Within r2SCAN+rVV10, one triplet O2 molecule in amorphous carbon-doped silicon oxide (SiCOH) with a methyl/Si molar ratio of unity (represented by Si22C22O33H66) (saddle-point configuration at one amorphous cell's bottleneck, nearest atom 1.83 Å from the bottleneck center in the gas-free matrix, minimum penetrant–matrix distance O–H 2.51 Å) (remark: the glass is a bond-switching model; the search can miss sites where the gas takes an electron or reacts; the top is approximate, as no saddle converged) is found to have a net charge of the molecule from Bader analysis of -0.03 e, a proportion of the isolated molecule's spin that remains localised on it of 0.99, a length of the intramolecular bond (r_intra) of 1.224 Å, a maximum host-atom displacement of 1.06 Å and a deformation energy of the glass of 0.14 eV.

Within r2SCAN+rVV10, one HF molecule in amorphous SiO2 with one OH group per six Si atoms (Si36O75H6 model) (single-cell bottleneck in a ring containing 9 silicon and 9 oxygen atoms, center-to-nearest-atom distance 2.17 Å in the pristine glass, closest approach 1.73 Å between H and O, evaluated at the transition state) (remark: the glass is a bond-switching model) is found to have a net charge of the molecule from Bader analysis of -0.03 e, a length of the intramolecular bond (r_intra) of 0.945 Å, a maximum host-atom displacement of 0.57 Å and a deformation energy of the glass of 0.21 eV.

One CH4 molecule in a-C:H with a hydrogen content of 36 at.% (simulation cell C96H54) (guest stationary in the most stable position of one cell, its centre 2.32 Å from the nearest atom of the empty glass, nearest guest–host pair H–H at 1.84 Å) was studied in r2SCAN+rVV10 (remark: the glass is a bond-switching model), where its net charge of the molecule from Bader analysis equals -0.02 e, its greatest distance between bonded atoms of the molecule equals 1.090 Å, its maximum host-atom displacement equals 0.30 Å and its deformation energy of the glass equals 0.13 eV.

Within r2SCAN+rVV10, one CH4 molecule in amorphous SiO2 of ordinary density, built by bond switching (at one cell's lowest site, centred 3.2 Å from the nearest atom of the undisturbed glass, closest contact H to O 2.65 Å, at rest) (remark: the glass is a bond-switching model) is found to have a net charge of the molecule from Bader analysis of 0.02 e, a greatest distance between bonded atoms of the molecule of 1.094 Å, a maximum host-atom displacement of 0.02 Å and a deformation energy of the glass of 0.00 eV.

One CO molecule in a-SiC:H with 42 at.% H (modeled as Si40C44H60) (at one cell's bottleneck, in a ring of 12 Si and 12 C atoms, centred 1.31 Å from the nearest atom of the undisturbed glass, closest contact C to H 2.06 Å, at the transition state) was studied in r2SCAN+rVV10 (remark: the glass is a bond-switching model; for the intact gas, which may also react with the glass), where its net charge of the molecule from Bader analysis equals -0.14 e, its length of the intramolecular bond (r_intra) equals 1.147 Å, its maximum host-atom displacement equals 0.85 Å and its deformation energy of the glass equals 0.86 eV.

Within r2SCAN+rVV10, one triplet O2 molecule in amorphous carbon-doped silicon oxide (SiCOH) with a methyl/Si molar ratio of two thirds (represented by Si27C18O45H54) (saddle-point configuration at one amorphous cell's bottleneck, nearest atom 1.9 Å from the bottleneck center in the gas-free matrix, minimum penetrant–matrix distance O–H 2.31 Å) (remark: the glass is a bond-switching model; the search can miss sites where the gas takes an electron or reacts; the gas only turns or shifts at the saddle; the top is approximate, as no saddle converged) is found to have a net charge of the molecule from Bader analysis of -0.02 e, a proportion of the isolated molecule's spin that remains localised on it of 0.99, a length of the intramolecular bond (r_intra) of 1.225 Å, a maximum host-atom displacement of 1.11 Å and a deformation energy of the glass of 0.18 eV.

Within r2SCAN+rVV10, one H2 molecule in FSG (SiOF) with 7 at.% F (modeled as Si36F8O68) (most stable site in a single supercell, center 2.97 Å from the nearest unperturbed host atom, shortest guest–host distance d(H–F) = 2.71 Å, static) (remark: the glass is a bond-switching model) is found to have a net charge of the molecule from Bader analysis of 0.01 e, a length of the intramolecular bond (r_intra) of 0.746 Å, a maximum host-atom displacement of 0.06 Å and a deformation energy of the glass of 0.00 eV.

One N2 molecule in amorphous sp²-bonded BN (at one cell's lowest site, centred 2.8 Å from the nearest atom of the undisturbed glass, closest contact N to B 2.72 Å, at rest) was studied in r2SCAN+rVV10 (remark: the glass is a bond-switching model; for the intact gas, which may also react with the glass), where its net charge of the molecule from Bader analysis equals -0.05 e, its length of the intramolecular bond (r_intra) equals 1.113 Å, its maximum host-atom displacement equals 0.12 Å and its deformation energy of the glass equals 0.04 eV.

One NO molecule in hydrogenated amorphous silicon (a-Si:H) containing 10% hydrogen (H12Si108 supercell) (most stable site in a single supercell, center 2.33 Å from the nearest unperturbed host atom, shortest guest–host distance d(N–H) = 2.24 Å, static) was studied in r2SCAN+rVV10 (remark: a learned potential made the glass; the search can miss sites where the gas takes an electron or reacts; for the intact gas, which may also react with the glass), where its net charge of the molecule from Bader analysis equals -0.10 e, its proportion of the isolated molecule's spin that remains localised on it equals 0.94, its length of the intramolecular bond (r_intra) equals 1.170 Å, its maximum host-atom displacement equals 0.12 Å and its deformation energy of the glass equals 0.03 eV.

Within r2SCAN+rVV10, one HF molecule in hydrogenated amorphous silicon carbonitride (SiCN:H) with 39% H (modelled as Si36N22C28H54) (at one cell's lowest site, centred 1.75 Å from the nearest atom of the undisturbed glass, closest contact H to N 1.49 Å, at rest) (remark: the glass is a bond-switching model; for the intact gas, which may also react with the glass) is found to have a net charge of the molecule from Bader analysis of -0.11 e, a length of the intramolecular bond (r_intra) of 1.020 Å, a maximum host-atom displacement of 0.13 Å and a deformation energy of the glass of 0.10 eV.

Within r2SCAN+rVV10, one HF molecule in OSG (SiCOH) with a Si-CH2-Si to Si-O-Si ratio of 1:3 (Si32C16O48H32 cell) (most stable site in a single supercell, center 2.44 Å from the nearest unperturbed host atom, shortest guest–host distance d(H–O) = 1.61 Å, static) (remark: the glass is a bond-switching model) is found to have a net charge of the molecule from Bader analysis of -0.05 e, a length of the intramolecular bond (r_intra) of 0.964 Å, a maximum host-atom displacement of 0.11 Å and a deformation energy of the glass of 0.06 eV.

One CH4 molecule in BPSG dielectric containing three boron and two phosphorus atoms per 14 silicon atoms (represented by Si28B6P4O75) (at the limiting constriction of one cell, ringed by 5 Si, 1 B, 1 P and 7 O atoms, centre 1.93 Å from the nearest atom of the unperturbed matrix, nearest contact H–O at 2.10 Å, in the transition state) was studied in r2SCAN+rVV10 (remark: the glass is a bond-switching model), where its net charge of the molecule from Bader analysis equals 0.00 e, its greatest distance between bonded atoms of the molecule equals 1.087 Å, its maximum host-atom displacement equals 0.79 Å and its deformation energy of the glass equals 0.65 eV.